Calculated properties

crystal	symmetry	case	functional	remark	result
LaIrSbO$_6$	P312, no. 149	neutral vacant oxygen site, periodic cell with 27 atoms	r2SCAN-L	-	electronic density of states near the Fermi level (within about 0.4 eV) 0.351 states/eV per atom; spin polarisation of the electronic states near the Fermi level -45.17 %; net spin magnetization integrated over the cell 3 μ_B; largest atomic spin magnetic moment 0.671 μ_B
ordered LaZn$_2$Sn$_{0.5}$Ge$_{1.5}$	P-4m2, no. 115	neutral vacant zinc site (site 3 of 3), periodic cell with 30 atoms	r2SCAN+D3(BJ)-ATM+SOC	-	electronic density of states near the Fermi level (within about 0.4 eV) 0.267 states/eV per atom
PdNi$_2$InSb	P3m1, no. 156	neutral vacant indium site, periodic cell with 30 atoms	DFT (r2SCAN)	-	electronic density of states near the Fermi level (within about 0.4 eV) 0.568 states/eV per atom
Zr$_6$RhSb$_2$	P31m, no. 157	lead-for-antimony substitution, 1/6 substitution	vdW-DF3-opt1	-	electronic density of states near the Fermi level (within about 0.4 eV) 0.909 states/eV per atom
Ta3Nb5As3P5	Cm	-	r2SCAN+SOC	-	electronic density of states near the Fermi level (within about 0.4 eV) 0.201 states/eV per atom
Ca3Pd7Ag2	C2/m	neutral Ag interstitial, 36-atom cell	DFT (r2SCAN)	-	electronic density of states near the Fermi level (within about 0.4 eV) 0.398 states/eV per atom
RuAgSn$_4$	Fmmm, no. 69	bismuth-for-tin substitution, 1/16 substitution	rMS-RPBEl	-	electronic density of states near the Fermi level (within about 0.4 eV) 0.355 states/eV per atom
LaPd$_4$P$_2$	P4$_2$/mnm, no. 136	neutral phosphorus-on-palladium antisite, periodic cell with 28 atoms	optB88-vdW	-	electronic density of states near the Fermi level (within about 0.4 eV) 0.499 states/eV per atom
TaNb3B4	Pm-3m	-	WC	-	electronic density of states near the Fermi level (within about 0.4 eV) 0.222 states/eV per atom
Mg$_2$Au$_9$Zn	P4/mmm, no. 123	mercury-for-gold substitution (site 1 of 4), 1/18 substitution	DFT (r2SCAN)	doubtful	electronic density of states near the Fermi level (within about 0.4 eV) 0.268 states/eV per atom
PdCoSb$_4$	P2$_1$/c, no. 14	-	r2SCAN+rVV10	-	electronic density of states near the Fermi level (within about 0.4 eV) 0.452 states/eV per atom
Sr$_2$Ag$_4$ZnAl$_3$	P-4m2, no. 115	germanium-for-aluminum substitution (4-fold site), 1/12 substitution	DFT-PBEsol	-	electronic density of states near the Fermi level (within about 0.4 eV) 0.514 states/eV per atom